Computed values

* CoPt (#194), spins alternating (0001) planes: DFT (PBEsol) a 2.673 angstrom, c 8.434 angstrom, D_calc 16.17 g/cm3, average nearest-neighbour interatomic distance 2.613 angstrom; vs experiment: CoPt (P4/mmm): density = 15.5 g/cm³